Calculated properties

At the G0W0@ωB97X-D3(BJ)//ωB97X-D3(BJ) level, gaseous B(O)H (name: hydridooxoboron) (remark: not checked against measurements) shows a binding energy of occupied level 4 (counted from the highest, with levels of like energy grouped) of 30.6 eV.